{"formula": "TiAs", "sg": "P63/mmc", "xc": "RPBE", "density of states within about 0.4 eV of the Fermi level [states/eV per atom]": 0.550}
{"formula": "SnSiC2 (11-20)", "sg": "P3m1", "case": "6.7 Å slab", "xc": "GGA-PBE", "mean distance to the nearest neighbour [Å]": 1.938, "distance between the film's outermost nuclei [Å]": 5.581, "shortest distance between two atoms [Å]": 1.762}
{"formula": "VF2", "sg": "P42/mnm", "case": "H_i[0] defect, supercell size: 24 atoms", "xc": "GGA-PBE", "net spin moment of the cell [μB]": 23}
{"formula": "PdSe", "sg": "P63/mmc", "xc": "r2SCAN+rVV10", "theoretical band gap [eV]": 0.00, "experiment": "PdSe (B34, P42/m): band gap = 0.2 eV (polycrystal, thermal gap, n-type)"}
{"formula": "SnSi4C3Ge2", "sg": "R3m", "case": "P_Ge defect (site 1 of 2), site fraction 1/8", "xc": "GFN1-xTB (tight binding)", "density of states within about 0.4 eV of the Fermi level [states/eV per atom]": 0.104}
{"formula": "NiCuSe2S2", "sg": "P2/m", "case": "(110) surface, 8.7 Å film", "xc": "GGA-PBE", "work function [eV]": 4.93}
{"formula": "MnBiSbTe4", "sg": "R3m", "case": "two-dimensional structure, 2L", "xc": "DFT-LDA", "largest spin moment on one atom [μB]": 4.564}
{"formula": "In3Al3P3Sb2As", "sg": "P31m", "xc": "LAK", "remark": "doubtful: it includes the strain energy of another functional's geometry", "energy of mixing from InAlPAs and InAlPSb in the P3m1 structure [meV/atom]": 3.458}